Computed values

- PdNiCuGa (space group I-4m2): optB88-vdW volume 13 Å³ per atom